Calculated properties

formula, symmetry, case, functional, remark, result
Cd4MgSe2Te3 (11-20), R3m, thickness t = 6.7 Å, DFT-LDA, -, electron affinity 3.8 eV
KTaO3 (potassium tantalate), C2/m, "tantalum-site zirconium (ZrTa), substituted fraction x = 1/6", optB88-vdW, doubtful: it includes the strain energy of another functional's geometry, substitution energy 1.2 eV
wolframite-type NiMoO4, P2/c, "Lu substituting for Mo, 1 in 8", r²SCAN+rVV10, not the ground state, net spin moment of the cell 13 μB; largest spin moment on one atom 1.604 μB
TaMn, Pm-3m, "(110) surface, 8.6 Å film", optPBE-vdW, -, magnetic moment 0.3 μB per atom
Mo2AlC, R3m, "(11-20) surface, 6.0 Å film", HSE, -, work function 3.8 eV
Ga6Sn, P4/nbm, -, GGA-PBEsol, -, lattice constant a 5.766 Å; lattice constant c 8.150 Å; density 6.584 g/cm³; mean distance to the nearest neighbour 2.701 Å; shortest distance between two atoms 2.546 Å
PdTa, P4/nmm, -, PBEsol+DMFT, -, theoretical band gap 0.0 eV
F6MnPt (10-10), R-3, thickness t = 6.0 Å, r²SCAN+rVV10, not the ground state; doubtful: it includes the strain energy of another functional's geometry, surface energy 0.6 J/m²